DFT results

| compound | symmetry | case | method | frequency of the lowest Γ-point optical mode (negative values denote imaginary frequencies) [1/cm] |
|---|---|---|---|---|
| Al4NPAs2 | P-42m | -1% equibiaxial strain in (001) | DFT (PBEsol) | 98.74 |